Computed values

crystal  space group  case  theory  remark  result  lab value
USeS  #71  -  r²SCAN  -  average volume per atom 23.8 Å³/atom  -
ZnCu2B2S5  #1  -  HSEsol  -  average volume per atom 14.8 Å³/atom  -
Sn7Cu2Ca6  #12  -  r²SCAN  -  formation energy -0.62 eV per atom  -
NiMgF6  #148  compare: mixture  PBEsol  -  V0 (PBEsol) 11.17 Å³/atom; E_f (PBEsol) -2.210 eV per atom  -
CrMn3O6  #12  -  r2SCAN+U  -  formation energy -2.02 eV per atom  -
cuprostibite (Cu2Sb)  -  -  r²SCAN  -  elastic shear modulus 40 GPa; Young's modulus E 107 GPa  Young's modulus 101 GPa (intermetallic grain in 70Bi-20Sb-10Cu solder, nanoindentation)
ordered CsI0.8Br0.2  #44  -  r2SCAN+rVV10  -  density 4.45 g cm⁻³; energy above the convex hull of competing phases 24 meV per atom; cohesive energy (E_coh) 2.95 eV per atom  -
OsRuTiGe  #129  -  r²SCAN  -  bulk modulus B 263 GPa  -
TiMoC2  R-3m  -  r²SCAN  -  density 6.85 g cm⁻³; energy above the convex hull of competing phases 109 meV per atom; cohesive energy (E_coh) 6.91 eV per atom; density of states at the Fermi energy 0.31 per eV per atom  -
ZrSiTe  P4/nmm  -  PBE  -  density 5.86 g cm⁻³; energy above the convex hull of competing phases -37 meV per atom; cohesive energy (E_coh) 5.21 eV per atom; density of states at the Fermi energy 0.25 per eV per atom  density 6.309 g/cm³ (tetragonal, X-ray density from lattice parameters)
defect chalcopyrite Al2CdSe4  #82  -  r²SCAN  -  electronic contribution to the dielectric constant from r2SCAN 5.61  -
KCaAs  Pnma  -  r2SCAN+rVV10  -  total magnetic moment per atom 0.00 μB/atom  -
Eu2O2Se  #164  -  r²SCAN  -  density 7.39 g cm⁻³; cohesive energy (E_coh) 5.29 eV per atom; density of states at the Fermi energy 0.83 per eV per atom  -
MnCoKF7  #15  -  r2SCAN+U  -  largest local moment 3.21 Bohr magnetons; magnetization 0.00 T; ferromagnetic stabilization energy relative to the lowest competing magnetic order -81 meV per magnetic atom  -
K2Cu8S7  Imm2  -  r²SCAN  -  calculated energy gap 0.00 eV  -
Fe2HgK2O5  #13  -  r2SCAN+U  -  density 4.52 g cm⁻³; energy above the convex hull of competing phases 61 meV per atom  -
LaPt2Al2  I4/mmm  -  r²SCAN  -  average volume per atom 19.7 Å³/atom  -
Zr3Ba2Li5N7  #160  -  r²SCAN  -  formation energy -1.12 eV per atom  -
Hf2BiRbO6  #25  -  HSEsol  -  calculated energy gap 4.93 eV  -
Cs4Cr3Br2Cl10  Cm  -  r2SCAN+U  the magnetic order is undecided  largest local moment 3.47 Bohr magnetons; magnetization 0.21 T; ferromagnetic stabilization energy relative to the lowest competing magnetic order 0.0 meV per magnetic atom  -
NaFeF3  Cmcm  element: Na  r²SCAN  -  calculated band gap after complete Na removal 2.60 eV  -
Rb2SnH6  Fm-3m  -  r²SCAN  -  density 3.15 g cm⁻³; energy above the convex hull of competing phases 79 meV per atom; cohesive energy (E_coh) 2.15 eV per atom  -
Cr2F5  #15  -  r²SCAN  -  calculated minimum direct band gap 0.77 eV  -
K2AgVCl6  C2/m  -  r2SCAN+rVV10  -  formation energy -1.74 eV per atom  -
SnNi  #194  -  PBE  -  formation energy -0.24 eV per atom  SnNi (phase not stated): formation enthalpy -62.7 kJ/mol (298 K)
Ba3La2Al2O11  #139  -  HSE06  -  calculated energy gap 3.61 eV  -
AlMgLi2  #225  -  r²SCAN  -  formation energy -0.10 eV per atom  -
V2Cu4O9  #1  -  r²SCAN  -  average volume per atom 12.2 Å³/atom  -
Ge3O4F4  #10  -  r2SCAN+rVV10  -  density 5.25 g cm⁻³; energy above the convex hull of competing phases 34 meV per atom; cohesive energy (E_coh) 4.64 eV per atom  -
Rb2ZnSiS4  I-42m  -  r2SCAN+rVV10  -  density 3.38 g cm⁻³; energy above the convex hull of competing phases 56 meV per atom; cohesive energy (E_coh) 3.74 eV per atom  -
FeCu2RbS3  #25  -  r2SCAN+rVV10  -  total magnetic moment per atom 0.00 μB/atom  -
rhombohedral NiSe  -  -  PBE  -  elastic shear modulus 45 GPa; Young's modulus E 119 GPa  -